Calculated properties

Task: estimate the DFT-LDA result for a two-dimensional (2D) nanosheet of 4H-CdI2 (space group P63mc, no. 186) (2-layer stack).
Answer: electron effective mass 0.41 electron masses

Task: estimate the DFT-LDA result for ordered Mg0.5Cd0.5I2 (space group C2/m, no. 12).
Answer: electron effective mass 0.46 electron masses

Task: estimate the rev-vdW-DF2 result for a two-dimensional (2D) nanosheet of MoSeTe (space group P-3m1, no. 164) (1-layer-thick film) (remark: doubtful).
Answer: electron effective mass 0.64 electron masses

Q: What does DFT-LDA give for Zn3SiGe2N6 (space group C2/m, no. 12) (remark: doubtful)?
A: The electron effective mass is 0.41 electron masses.

Q: What does vdW-DF2 give for Mg2CdZn3O6 (space group R3, no. 146)?
A: The electron effective mass is 0.21 electron masses.

Q: What does GGA-PBE give for a two-dimensional (2D) nanosheet of ordered ZrNCl0.75I0.125Br0.125?
A: The electron effective mass is 0.32 electron masses.

Q: What does DFT-LDA give for Mg4ZrGeO8 (space group I-4, no. 82)?
A: The electron effective mass is 0.38 electron masses.

Task: estimate the PW91 result for a two-dimensional (2D) nanosheet of CdI2-type MgI2 (4-layer stack) (remark: doubtful: the result may have an error that comes from the set-up or the analysis).
Answer: electron effective mass 0.41 electron masses